Relaxed structures from a DFT study of these cases:
- tricarbonyl(trimethylenemethane)ruthenium adsorbed on a full inhibitor layer of butylphosphonic acid (bound by BuPO3H2 → PC4H10O3* + ½ H2; 5.4 per nm²) on bare Co(0001)
- the reaction Ru(tmm)(CO)3 → Ru(tmm)(CO)2* + CO* (Ru(tmm)(CO)3 = tricarbonyl(trimethylenemethane)ruthenium) at a full inhibitor layer of butylphosphonic acid (bound by BuPO3H2 → PC4H10O3* + ½ H2; 5.4 per nm²) on bare Co(0001)
- the reaction [C4H10O3P]* + Ru(tmm)(CO)3 → [C4H10O3P]Ru(tmm)(CO)2* + CO (Ru(tmm)(CO)3 = tricarbonyl(trimethylenemethane)ruthenium) at a full inhibitor layer of butylphosphonic acid (bound by BuPO3H2 → PC4H10O3* + ½ H2; 5.4 per nm²) on bare Co(0001)
- the reaction Ru(tmm)(CO)3 → C7H5O3Ru* + H* (by C-H scission; Ru(tmm)(CO)3 = tricarbonyl(trimethylenemethane)ruthenium) at a full inhibitor layer of butylphosphonic acid (bound by BuPO3H2 → PC4H10O3* + ½ H2; 5.4 per nm²) on bare Co(0001)
- tricarbonyl(trimethylenemethane)ruthenium adsorbed on a full inhibitor layer of butylphosphonic acid (bound by BuPO3H2 → PC4H10O3* + ½ H2; 5.4 per nm²), less one molecule per cell, on bare Co(0001)
- the reaction Ru(tmm)(CO)3 → C7H5O3Ru* + H* (by C-H scission; Ru(tmm)(CO)3 = tricarbonyl(trimethylenemethane)ruthenium) at a full inhibitor layer of butylphosphonic acid (bound by BuPO3H2 → PC4H10O3* + ½ H2; 5.4 per nm²), less one molecule per cell, on bare Co(0001)
- the reaction [C4H10O3P]* + Ru(tmm)(CO)3 → [C4H10O3P]Ru(tmm)(CO)2* + CO (Ru(tmm)(CO)3 = tricarbonyl(trimethylenemethane)ruthenium) at a full inhibitor layer of butylphosphonic acid (bound by BuPO3H2 → PC4H10O3* + ½ H2; 5.4 per nm²), less one molecule per cell, on bare Co(0001)
- the reaction Ru(tmm)(CO)3 → Ru(tmm)(CO)2* + CO* (Ru(tmm)(CO)3 = tricarbonyl(trimethylenemethane)ruthenium) at a full inhibitor layer of butylphosphonic acid (bound by BuPO3H2 → PC4H10O3* + ½ H2; 5.4 per nm²), less one molecule per cell, on bare Co(0001)

They can include metastable forms and reference structures, such as a clean host or a free molecule. Learned potentials proposed many of the starting structures, and made any amorphous part.

A slab (C39Co112H86O27P8Ru, net moment 202.1 μB), relaxed in r2SCAN+rVV10 with the first 56 atoms held:
273
Lattice="13.0347 0 0 -6.5174 11.2884 0 0 0 32.5" pbc="T T F"
Co 3.724 0.537 6
Co 10.242 0.537 6
Co -0.466 1.344 6
Co 6.052 1.344 6
Co 1.862 2.15 6
Co 8.38 2.15 6
Co 4.19 2.957 6
Co 10.707 2.957 6
Co 0 3.763 6
Co 6.517 3.763 6
Co 2.328 4.569 6
Co 8.845 4.569 6
Co -1.862 5.375 6
Co 4.655 5.375 6
Co 0.465 6.182 6
Co 6.983 6.182 6
Co -3.724 6.988 6
Co 2.793 6.988 6
Co -1.397 7.794 6
Co 5.121 7.794 6
Co 0.931 8.601 6
Co 7.448 8.601 6
Co -3.259 9.407 6
Co 3.259 9.407 6
Co -0.931 10.213 6
Co 5.586 10.213 6
Co -5.121 11.02 6
Co 1.397 11.02 6
Co 5.121 0.269 8.001
Co 11.638 0.269 8.001
Co 0.931 1.075 8.001
Co 7.448 1.075 8.001
Co 3.259 1.881 8.001
Co 9.776 1.881 8.001
Co -0.931 2.688 8.001
Co 5.586 2.688 8.001
Co 1.397 3.494 8.001
Co 7.914 3.494 8.001
Co 3.724 4.3 8.001
Co 10.242 4.3 8.001
Co -0.465 5.107 8.001
Co 6.052 5.107 8.001
Co 1.862 5.913 8.001
Co 8.38 5.913 8.001
Co -2.328 6.719 8.001
Co 4.19 6.719 8.001
Co 0 7.526 8.001
Co 6.517 7.526 8.001
Co -4.19 8.332 8.001
Co 2.328 8.332 8.001
Co -1.862 9.138 8.001
Co 4.655 9.138 8.001
Co 0.466 9.945 8.001
Co 6.983 9.945 8.001
Co -3.724 10.751 8.001
Co 2.793 10.751 8.001
Co 10.248 0.535 10.027
Co -0.463 1.368 10.023
Co 6.058 1.352 10.021
Co 1.877 2.186 10.033
Co 8.387 2.182 10.027
Co 6.99 6.179 10.027
Co -3.721 7.012 10.023
Co 2.8 6.996 10.021
Co -1.382 7.83 10.033
Co 5.128 7.825 10.024
Co 3.709 0.534 10.081
Co 4.197 2.982 10.071
Co 10.74 2.98 10.071
Co 0.025 3.78 10.136
Co 6.541 3.774 10.072
Co 2.343 4.57 10.089
Co 8.871 4.559 10.081
Co -1.84 5.367 10.075
Co 4.673 5.357 10.061
Co 0.45 6.178 10.082
Co 0.938 8.626 10.072
Co 7.481 8.623 10.07
Co -3.234 9.424 10.135
Co 3.282 9.418 10.071
Co -0.916 10.214 10.087
Co 5.612 10.203 10.079
Co -5.098 11.011 10.074
Co 1.414 11.001 10.061
Co 11.669 0.266 11.909
Co 0.962 1.105 11.877
Co 7.474 1.084 11.886
Co 9.772 1.879 11.892
Co 8.41 5.911 11.91
Co -2.297 6.75 11.879
Co 4.215 6.728 11.886
Co 6.513 7.523 11.891
Co 5.144 0.316 11.955
Co 3.295 1.92 11.989
Co -0.959 2.653 12.043
Co 5.588 2.692 11.961
Co 6.105 5.143 12.01
Co 1.885 5.96 11.956
Co 0.036 7.564 11.992
Co -4.218 8.297 12.042
Co 2.329 8.337 11.96
Co 2.846 10.788 12.009
Co 1.402 3.488 12.093
Co 7.899 3.456 12.061
Co 10.244 4.328 12.07
Co 3.726 4.368 12.085
Co -0.475 5.113 12.128
Co -1.857 9.132 12.09
Co 4.639 9.099 12.056
Co 0.467 10.012 12.083
Co 6.984 9.972 12.066
Co -3.733 10.758 12.125
O 4.605 1.558 13.577
O 1.34 7.201 13.58
O 9.351 0.067 13.924
O 6.088 5.719 13.923
O -1.004 2.171 14.031
O 1.385 3.001 14.026
O -4.262 7.815 14.032
O -1.869 8.635 14.022
O 7.93 3.13 14.122
O 3.83 4.563 14.099
O 9.989 4.582 14.062
O -0.353 5.458 14.133
O 4.665 8.77 14.117
O 0.568 10.213 14.096
O 6.718 10.233 14.054
O -3.61 11.107 14.127
P 4.007 0.677 14.723
P 0.745 6.317 14.727
H 0.702 0.21 14.8
H 6.636 3.382 14.824
H 2.565 5.019 14.78
P 5.129 4.952 14.824
H -2.551 5.854 14.811
H 7.52 7.909 14.848
H 3.368 9.015 14.817
P 1.87 10.592 14.822
H -0.691 10.667 14.779
H 10.781 2.255 14.851
P 0.281 2.371 14.858
P 9.13 3.654 14.922
P -2.976 8.014 14.857
P 5.862 9.302 14.915
O 0.746 0.994 15.43
O 5.828 3.664 15.377
O 1.893 5.492 15.379
O -2.517 6.64 15.44
O 2.56 9.297 15.369
O -1.367 11.136 15.377
O 9.996 2.476 15.466
O 6.733 8.131 15.462
H 2.812 2.429 15.791
H -0.449 8.068 15.803
H 7.33 1.059 15.973
H 4.064 6.705 15.975
C 3.558 1.706 16.118
H -0.779 4.059 16.099
H 7.881 5.28 16.084
C 0.297 7.343 16.126
H -4.024 9.723 16.066
H 4.603 10.925 16.077
C 7.998 0.253 16.29
H 4.474 2.268 16.31
C 4.736 5.902 16.29
H 1.214 7.903 16.319
C -0.079 3.266 16.374
C 8.614 4.529 16.4
C -3.341 8.923 16.362
C 5.337 10.175 16.391
H 8.932 0.729 16.598
H 5.669 6.381 16.597
H 0.843 3.767 16.678
H 9.496 5.086 16.726
H -2.419 9.413 16.682
H 6.217 10.735 16.719
H 3.27 4.528 17.101
H 8.283 7.461 17.124
H 0.014 10.166 17.096
H 2.221 0.394 17.198
H 11.535 1.838 17.177
H -1.047 6.039 17.208
H 7.215 3.112 17.258
H 3.922 8.779 17.252
C 3.138 0.957 17.382
C 4.129 5.108 17.445
C -0.123 6.591 17.389
C 0.869 10.75 17.444
C -0.632 2.41 17.515
C -3.937 8.085 17.496
C 8.088 3.693 17.564
C 4.815 9.331 17.55
H 3.912 0.233 17.654
H 0.646 5.857 17.652
H 0.122 1.678 17.822
H 4.866 4.387 17.816
H 5.572 8.59 17.828
H 1.605 10.034 17.825
H 8.858 2.978 17.875
H -3.177 7.401 17.888
H 6.223 1.115 18.149
H 2.971 6.755 18.172
H -5.192 9.677 18.198
H 2.188 2.675 18.254
H -1.039 8.321 18.278
H -1.784 3.995 18.4
H 6.984 5.335 18.392
H 3.774 10.981 18.442
C 2.915 1.911 18.55
C 6.934 0.39 18.565
C 3.692 6.033 18.574
C -0.325 7.54 18.564
C -4.465 8.971 18.617
C -1.032 3.26 18.714
C 7.714 4.593 18.737
H 3.846 2.45 18.758
H 0.616 8.06 18.776
C 4.492 10.212 18.752
H 7.792 0.976 18.914
H 4.554 6.622 18.909
H 8.597 5.163 19.048
H -3.649 9.582 19.018
H -0.166 3.842 19.05
H 5.397 10.753 19.052
H 7.064 7.603 19.373
H -1.117 10.407 19.423
H 2.184 4.751 19.463
H 1.505 0.663 19.627
H 10.561 1.884 19.569
H 6.254 3.267 19.641
H -1.778 6.34 19.637
C 7.916 8.181 19.74
H 3.019 8.906 19.665
C -0.224 10.953 19.737
C 2.436 1.208 19.811
C 3.079 5.304 19.761
C -0.82 6.836 19.819
C 11.459 2.432 19.869
C 7.147 3.832 19.926
C 3.935 9.439 19.938
H -0.114 6.069 20.149
H 3.174 0.484 20.164
H -0.839 1.696 20.203
H 3.782 4.586 20.19
H 8.621 7.471 20.182
H 0.463 10.227 20.181
H 7.876 3.121 20.322
H 4.651 8.697 20.3
H 5.991 0.363 20.522
H 2.792 6.005 20.549
H 7.556 8.838 20.535
H 2.252 1.921 20.618
H -0.957 7.541 20.642
H 11.197 3.059 20.722
H 6.87 4.511 20.736
H 3.698 10.106 20.77
O 9.779 5.051 21.609
O -2.659 9.639 21.708
C -3.363 5.94 22.323
C -3.001 8.781 22.383
O 6.487 7.747 23.223
C 7.617 7.61 23.339
Ru -3.532 7.378 23.568
H -1.108 6.14 24.431
H -0.888 7.963 24.472
C -1.552 7.116 24.585
H 9.847 5.13 25.295
C 9.449 6.128 25.428
H -2.67 9.402 25.392
C -2.677 7.233 25.459
C -3.295 8.522 25.482
H 8.52 6.201 25.978
H -4.219 8.648 26.034

A slab (C39Co112H86O27P8Ru, net moment 202.4 μB), relaxed in r2SCAN+rVV10 with the first 56 atoms held:
273
Lattice="13.0347 0 0 -6.5174 11.2884 0 0 0 32.5" pbc="T T F"
Co 3.724 0.537 6
Co 10.242 0.537 6
Co -0.466 1.344 6
Co 6.052 1.344 6
Co 1.862 2.15 6
Co 8.38 2.15 6
Co 4.19 2.957 6
Co 10.707 2.957 6
Co 0 3.763 6
Co 6.517 3.763 6
Co 2.328 4.569 6
Co 8.845 4.569 6
Co -1.862 5.375 6
Co 4.655 5.375 6
Co 0.465 6.182 6
Co 6.983 6.182 6
Co -3.724 6.988 6
Co 2.793 6.988 6
Co -1.397 7.794 6
Co 5.121 7.794 6
Co 0.931 8.601 6
Co 7.448 8.601 6
Co -3.259 9.407 6
Co 3.259 9.407 6
Co -0.931 10.213 6
Co 5.586 10.213 6
Co -5.121 11.02 6
Co 1.397 11.02 6
Co 5.121 0.269 8.001
Co 11.638 0.269 8.001
Co 0.931 1.075 8.001
Co 7.448 1.075 8.001
Co 3.259 1.881 8.001
Co 9.776 1.881 8.001
Co -0.931 2.688 8.001
Co 5.586 2.688 8.001
Co 1.397 3.494 8.001
Co 7.914 3.494 8.001
Co 3.724 4.3 8.001
Co 10.242 4.3 8.001
Co -0.465 5.107 8.001
Co 6.052 5.107 8.001
Co 1.862 5.913 8.001
Co 8.38 5.913 8.001
Co -2.328 6.719 8.001
Co 4.19 6.719 8.001
Co 0 7.526 8.001
Co 6.517 7.526 8.001
Co -4.19 8.332 8.001
Co 2.328 8.332 8.001
Co -1.862 9.138 8.001
Co 4.655 9.138 8.001
Co 0.466 9.945 8.001
Co 6.983 9.945 8.001
Co -3.724 10.751 8.001
Co 2.793 10.751 8.001
Co 10.264 0.532 10.045
Co 6.062 1.345 10.013
Co -0.452 1.351 10.04
Co 8.384 2.182 10.011
Co 10.736 2.987 10.037
Co -3.71 6.992 10.039
Co 2.806 6.987 10.012
Co -1.379 7.823 10.045
Co 5.127 7.824 10.011
Co 7.478 8.637 10.033
Co 3.713 0.546 10.108
Co 1.877 2.17 10.078
Co 4.174 2.971 10.089
Co 0.032 3.779 10.085
Co 6.536 3.779 10.071
Co 2.353 4.573 10.07
Co 8.873 4.579 10.108
Co -1.839 5.371 10.065
Co 4.686 5.359 10.07
Co 0.454 6.187 10.096
Co 7.01 6.174 10.058
Co 0.92 8.619 10.079
Co -3.235 9.434 10.077
Co 3.275 9.423 10.066
Co -0.908 10.224 10.066
Co 5.612 10.218 10.102
Co -5.103 11.024 10.092
Co 1.424 11.007 10.065
Co 7.472 1.088 11.889
Co 9.761 1.894 11.852
Co 5.6 2.689 11.911
Co -2.262 6.736 11.903
Co 4.221 6.729 11.893
Co 6.508 7.537 11.852
Co 2.337 8.335 11.909
Co 5.156 0.292 11.963
Co 11.63 0.262 12.016
Co 0.956 1.059 11.97
Co -0.964 2.703 11.973
Co 1.412 3.523 12.034
Co 7.914 3.479 12.041
Co 1.909 5.943 11.956
Co -4.218 8.326 11.96
Co -1.867 9.137 12.025
Co 4.638 9.112 12.034
Co 2.83 10.786 12.046
Co 3.318 1.905 12.124
Co 3.756 4.347 12.082
Co 10.253 4.294 12.061
Co -0.458 5.074 12.079
Co 6.107 5.14 12.06
Co 8.404 5.934 12.052
Co 0.063 7.539 12.084
Co 6.98 9.922 12.067
Co 0.476 9.984 12.063
Co -3.723 10.72 12.084
O -0.737 1.501 13.635
O 1.351 7.026 13.634
O 4.655 1.334 13.678
O 8.796 7.188 13.716
O 1.556 2.479 13.811
O -1.879 8.065 13.788
O 6.911 9.655 14.026
O 7.973 2.841 14.085
O 10.188 4.062 14.101
O -0.281 5.189 14.096
O 6.133 5.455 14.111
O 4.659 8.511 14.063
O 0.598 9.892 14.133
O 2.836 11.084 14.095
O 3.887 4.27 14.157
O -3.609 10.905 14.179
P 0.401 1.857 14.625
P -3.029 7.479 14.631
P 0.777 6.073 14.722
H 1.58 0.043 14.818
P 4.074 0.41 14.773
H 9.776 1.063 14.785
H 6.679 3.06 14.842
H 2.63 4.802 14.778
H -2.499 5.351 14.76
H 6.524 6.789 14.847
H 3.406 8.691 14.816
H -0.626 10.357 14.752
P 9.224 3.189 14.9
P 5.157 4.611 14.936
P 5.92 8.889 14.868
P 1.866 10.228 14.919
O -2.546 6.187 15.337
O 0.913 0.589 15.356
O 9.942 1.884 15.366
O 5.89 3.318 15.428
O 1.933 5.249 15.371
O 2.596 8.937 15.4
O -1.353 10.761 15.358
O 6.564 7.59 15.457
H -0.94 3.517 15.651
H -4.248 9.184 15.704
H -0.526 7.724 15.818
H 2.893 2.106 15.947
C -0.157 2.85 16.012
C -3.484 8.484 16.047
H 4.795 10.6 16.016
H 7.305 0.643 16.123
H 8.115 4.846 16.133
H 4.108 6.33 16.143
C 0.249 7.029 16.141
C 3.639 1.362 16.228
H 0.695 3.488 16.267
H -2.607 9.081 16.309
C 5.486 9.816 16.343
C 8.804 4.046 16.424
C 4.734 5.485 16.444
H 1.131 7.624 16.388
C 1.443 11.107 16.422
H 4.555 1.91 16.459
H 6.392 10.339 16.653
H 8.887 0.274 16.78
H 9.712 4.553 16.76
H 5.666 5.913 16.824
H 11.591 1.399 16.973
H 8.241 7.021 16.95
H -1.058 5.609 17.102
C -0.599 2.037 17.235
H 7.35 2.657 17.235
H 3.182 4.15 17.162
H 4.026 8.459 17.2
H -0.075 9.757 17.172
H -4.21 11.247 17.197
C -3.97 7.671 17.25
C 3.202 0.537 17.436
C -0.182 6.209 17.353
C 4.913 9.015 17.51
C 0.802 10.293 17.542
H 0.212 1.375 17.55
C 8.229 3.214 17.566
C 4.05 4.687 17.551
H 0.617 5.512 17.626
H -3.168 7.018 17.606
H -2.53 11.103 17.687
H 5.65 8.276 17.839
H 8.973 2.477 17.889
H 4.745 3.934 17.941
H 1.513 9.537 17.894
H -5.198 9.263 18.003
H -1.79 3.615 18.089
H -1.206 7.879 18.234
H 6.215 0.669 18.31
H 2.911 6.357 18.254
H 3.831 10.682 18.323
H 2.194 2.19 18.364
C -0.988 2.937 18.401
H 7.109 4.844 18.396
C -4.437 8.573 18.383
C -0.5 7.101 18.548
C 2.919 1.418 18.648
H -0.139 3.58 18.658
C 7.842 4.105 18.742
C 3.607 5.619 18.674
H -3.604 9.201 18.719
C 4.55 9.931 18.673
C 0.392 11.2 18.695
H 3.833 1.955 18.926
H 0.409 7.631 18.854
H 7.789 0.462 19.047
H 4.473 6.189 19.031
H 5.44 10.493 18.98
H 8.719 4.68 19.064
H 7.198 7.163 19.253
H 10.725 1.548 19.417
H -1.993 5.812 19.449
H 2.062 4.352 19.52
H -1.151 9.93 19.541
H 1.475 0.101 19.589
C 11.605 2.16 19.632
H 6.383 2.764 19.623
C 8.033 7.798 19.562
H 3.07 8.634 19.586
C -1.078 6.339 19.732
C 2.394 0.638 19.845
C 2.952 4.9 19.843
C 7.27 3.33 19.92
C 3.972 9.185 19.866
C -0.251 10.462 19.86
H -0.639 1.487 19.975
H 8.793 7.147 20.006
H -0.375 5.59 20.106
H -3.396 11.185 20.187
H 8 2.619 20.314
H 3.638 4.178 20.295
H 4.687 8.458 20.259
H 7.669 8.471 20.342
H 0.433 9.722 20.285
H 11.353 2.832 20.454
H 2.65 5.604 20.621
H -1.321 7.012 20.558
H 2.172 1.3 20.685
H 6.98 3.996 20.734
H 3.709 9.869 20.676
H -0.537 11.152 20.657
O 5.616 6.369 21.641
O 9.874 4.577 21.728
C 6.555 6.372 22.295
C 9.189 5.248 22.351
O -3.737 9.017 22.703
C -4.206 8.007 22.964
Ru 8.068 6.323 23.464
H 6.246 4.516 24.718
H 7.93 3.782 24.757
C 7.316 4.673 24.781
H 5.929 6.902 25.267
C 7.005 7.005 25.317
H 9.872 5.178 25.359
C 9.215 6.039 25.368
C 7.804 5.829 25.467
H 7.376 7.942 25.714
H -3.399 6.954 25.767

A slab (C32Co112H80O24P8, net moment 202.4 μB), relaxed in r2SCAN+rVV10 with the first 56 atoms held:
256
Lattice="13.0347 0 0 -6.5174 11.2884 0 0 0 27.5" pbc="T T F"
Co 3.724 0.537 6
Co 10.242 0.537 6
Co -0.466 1.344 6
Co 6.052 1.344 6
Co 1.862 2.15 6
Co 8.38 2.15 6
Co 4.19 2.957 6
Co 10.707 2.957 6
Co 0 3.763 6
Co 6.517 3.763 6
Co 2.328 4.569 6
Co 8.845 4.569 6
Co -1.862 5.375 6
Co 4.655 5.375 6
Co 0.465 6.182 6
Co 6.983 6.182 6
Co -3.724 6.988 6
Co 2.793 6.988 6
Co -1.397 7.794 6
Co 5.121 7.794 6
Co 0.931 8.601 6
Co 7.448 8.601 6
Co -3.259 9.407 6
Co 3.259 9.407 6
Co -0.931 10.213 6
Co 5.586 10.213 6
Co -5.121 11.02 6
Co 1.397 11.02 6
Co 5.121 0.269 8.001
Co 11.638 0.269 8.001
Co 0.931 1.075 8.001
Co 7.448 1.075 8.001
Co 3.259 1.881 8.001
Co 9.776 1.881 8.001
Co -0.931 2.688 8.001
Co 5.586 2.688 8.001
Co 1.397 3.494 8.001
Co 7.914 3.494 8.001
Co 3.724 4.3 8.001
Co 10.242 4.3 8.001
Co -0.465 5.107 8.001
Co 6.052 5.107 8.001
Co 1.862 5.913 8.001
Co 8.38 5.913 8.001
Co -2.328 6.719 8.001
Co 4.19 6.719 8.001
Co 0 7.526 8.001
Co 6.517 7.526 8.001
Co -4.19 8.332 8.001
Co 2.328 8.332 8.001
Co -1.862 9.138 8.001
Co 4.655 9.138 8.001
Co 0.466 9.945 8.001
Co 6.983 9.945 8.001
Co -3.724 10.751 8.001
Co 2.793 10.751 8.001
Co 10.264 0.531 10.045
Co 6.062 1.345 10.013
Co -0.452 1.352 10.04
Co 8.384 2.182 10.011
Co 10.737 2.987 10.036
Co -3.71 6.993 10.04
Co 2.806 6.987 10.012
Co -1.38 7.824 10.046
Co 5.127 7.824 10.011
Co 7.478 8.637 10.033
Co 3.713 0.546 10.109
Co 1.876 2.169 10.079
Co 4.174 2.971 10.089
Co 0.033 3.779 10.085
Co 6.536 3.779 10.069
Co 2.353 4.573 10.069
Co 8.874 4.58 10.109
Co -1.838 5.371 10.065
Co 4.686 5.359 10.069
Co 0.454 6.186 10.095
Co 7.01 6.174 10.057
Co 0.92 8.619 10.079
Co -3.234 9.434 10.077
Co 3.276 9.423 10.067
Co -0.908 10.223 10.067
Co 5.612 10.217 10.102
Co -5.104 11.024 10.093
Co 1.424 11.007 10.066
Co 7.472 1.088 11.89
Co 9.762 1.894 11.851
Co 5.6 2.69 11.909
Co -2.264 6.736 11.902
Co 4.22 6.729 11.893
Co 6.508 7.537 11.853
Co 2.336 8.334 11.911
Co 5.156 0.292 11.963
Co 11.63 0.262 12.015
Co 0.954 1.06 11.972
Co -0.963 2.704 11.973
Co 1.411 3.522 12.033
Co 7.913 3.478 12.037
Co 1.908 5.944 11.955
Co -4.218 8.326 11.962
Co -1.867 9.136 12.028
Co 4.638 9.111 12.036
Co 2.83 10.787 12.047
Co 3.319 1.904 12.123
Co 3.756 4.346 12.08
Co 10.252 4.294 12.059
Co -0.458 5.075 12.079
Co 6.107 5.14 12.057
Co 8.403 5.935 12.051
Co 0.062 7.54 12.082
Co 6.98 9.922 12.068
Co 0.476 9.984 12.065
Co -3.725 10.721 12.084
O -0.731 1.496 13.631
O 1.351 7.032 13.632
O 4.655 1.331 13.677
O 8.797 7.194 13.718
O 1.556 2.483 13.813
O -1.882 8.079 13.799
O 6.912 9.659 14.027
O 7.971 2.838 14.076
O 10.184 4.067 14.092
O -0.283 5.195 14.095
O 6.135 5.456 14.106
O 4.66 8.516 14.07
O 0.601 9.892 14.137
O 2.837 11.086 14.096
O 3.885 4.275 14.152
O -3.61 10.903 14.181
P 0.402 1.859 14.626
P -3.031 7.486 14.637
P 0.775 6.079 14.721
H 1.579 0.043 14.824
P 4.075 0.407 14.773
H 9.775 1.065 14.781
H 6.675 3.059 14.834
H 2.628 4.808 14.775
H -2.498 5.36 14.756
H 6.529 6.791 14.843
H 3.41 8.697 14.824
H -0.625 10.354 14.755
P 9.222 3.191 14.891
P 5.157 4.613 14.93
P 5.925 8.891 14.872
P 1.868 10.232 14.923
O -2.545 6.191 15.337
O 0.916 0.594 15.361
O 9.943 1.889 15.358
O 5.887 3.317 15.42
O 1.933 5.255 15.369
O 2.601 8.945 15.409
O -1.352 10.76 15.359
O 6.571 7.589 15.455
H -0.94 3.522 15.643
H -4.256 9.181 15.724
H -0.53 7.727 15.822
H 2.897 2.108 15.942
C -0.161 2.853 16.009
H 4.806 10.598 16.033
H 7.306 0.652 16.121
H 8.112 4.854 16.112
H 4.11 6.331 16.138
C 0.25 7.035 16.141
C -3.488 8.483 16.06
C 3.64 1.362 16.225
H 0.692 3.488 16.268
H -2.611 9.083 16.318
C 8.799 4.053 16.409
C 4.735 5.485 16.439
H 1.13 7.633 16.383
C 5.499 9.812 16.353
C 1.444 11.117 16.423
H 4.557 1.908 16.456
H 9.706 4.561 16.743
H 6.408 10.335 16.659
H 8.889 0.285 16.779
H 5.667 5.912 16.82
H 11.583 1.401 16.965
H 8.236 7.031 16.982
H 3.181 4.151 17.15
H -1.052 5.617 17.113
C -0.613 2.045 17.232
H 7.336 2.68 17.234
H 4.048 8.447 17.211
H -0.072 9.768 17.18
H -4.209 11.247 17.195
C -3.959 7.667 17.269
C 3.2 0.541 17.435
C -0.169 6.212 17.355
C 4.049 4.685 17.542
C 4.933 9.007 17.52
C 0.805 10.307 17.547
H 0.197 1.388 17.562
C 8.221 3.232 17.557
H 0.631 5.51 17.612
H -3.159 7.001 17.601
H -2.531 11.112 17.693
H 5.676 8.271 17.845
H 8.959 2.492 17.884
H 4.742 3.93 17.93
H 1.517 9.554 17.901
H -1.816 3.631 18.049
H -5.159 9.258 18.075
H 2.918 6.359 18.247
H 6.216 0.685 18.312
H 2.187 2.2 18.346
H -1.195 7.862 18.272
H 3.838 10.66 18.343
C -1.022 2.954 18.384
H 7.124 4.885 18.368
C -4.384 8.565 18.423
C 2.909 1.429 18.639
C -0.464 7.097 18.56
H -0.178 3.598 18.652
C 7.848 4.142 18.723
C 3.603 5.612 18.667
H -3.538 9.192 18.726
C 4.568 9.917 18.686
C 0.394 11.217 18.698
H 0.445 7.642 18.837
H 3.821 1.966 18.921
H 7.791 0.481 19.049
H 8.733 4.712 19.031
H 4.47 6.173 19.035
H 5.454 10.489 18.989
H 10.676 1.567 19.385
H 7.268 7.175 19.353
H 2.039 4.35 19.483
H -1.898 5.778 19.512
H -1.147 9.945 19.543
H 1.456 0.122 19.579
C 11.543 2.193 19.615
H 6.373 2.839 19.637
C 8.134 7.786 19.624
H 3.11 8.601 19.606
C 2.374 0.657 19.837
C 2.928 4.889 19.823
C -0.983 6.322 19.763
C 7.271 3.397 19.917
C 4.006 9.163 19.883
C -0.248 10.479 19.863
H -0.705 1.536 19.996
H 8.9 7.113 20.016
H -0.25 5.588 20.106
H -3.419 11.205 20.185
H 7.991 2.679 20.32
H 3.6 4.156 20.278
H 4.734 8.446 20.271
H 0.437 9.741 20.288
H 11.26 2.876 20.418
H 7.831 8.456 20.432
H 2.617 5.588 20.602
H -1.207 6.988 20.599
H 2.15 1.324 20.672
H 7.001 4.085 20.721
H 3.74 9.842 20.695
H -0.534 11.169 20.66
